Calculations on ordered Hf0.4Zr0.6N (R-3m) ([1-100] axis strained by +2.4%, remaining dimensions unchanged) with DFT (PBEsol) yield a density of states within about 0.2 eV of the Fermi energy of 0.348 states/eV per atom, an energy difference ΔE with respect to the unstrained lattice of 9.191 meV/atom and a tension-positive uniaxial stress of 10.59 GPa.

With DFT (PBEsol), we obtain for SiO2 (P6422) (-2.4% biaxial strain parallel to (0001), zero out-of-plane strain) a calculated electronic band gap of 5.75 eV. In experiments on unstrained SiO2 (quartz, P3121), the band gap is 9.0 eV (approximate).

With DFT (PBEsol), we obtain for Fe2InP (P21) (-1.6% biaxial strain in the (100) plane) a unit-cell edge length a of 4.618 angstrom, a lattice parameter b of 4.626 angstrom, a unit cell dimension c of 5.011 angstrom, a crystallographic density D_x of 8.015 g cm⁻³, a ⟨d_NN⟩ of 2.271 angstrom and a shortest Fe nearest-neighbour distance of 2.157 angstrom.

With DFT-LDA, we obtain for Mo4SSe7 (Cm) a calculated electronic band gap of 0.65 eV.